Calculated properties

At the r2SCAN+rVV10 level, a Mg atom (bonded to 3 C, and to Co and Si of the surface) of intact adsorbed MgCp2 on bare CoSi2(111) slab whose topmost trilayer is Si–Co–Si (surface coverage 0.91 nm⁻²) (remark: partly dissociated, with a bond stretched by over 18%) shows a shortest bond length Mg-C of 2.37 Å, a longest bond length Mg-C of 2.43 Å, a bond length Mg-Co (to the surface) of 2.52 Å, a bond length Mg-Si (to the surface) of 2.86 Å and a height above the adsorbate-free surface's top heavy atom of 1.9 Å.
According to r2SCAN+rVV10, a Mg atom (bonded to 5 C, and to 2 Ni and Al of the surface) of intact adsorbed MgCp2 on bare NiAl(110) (coverage 1.08 per nm²) (remark: partly dissociated, with a bond stretched by over 18%) has a shortest bond length Mg-C of 2.36 Å, a longest bond length Mg-C of 2.44 Å, a shortest bond length Mg-Ni (to the surface) of 2.65 Å, a longest bond length Mg-Ni (to the surface) of 2.87 Å, a bond length Mg-Al (to the surface) of 2.93 Å and a height above the adsorbate-free surface's top heavy atom of 2.2 Å.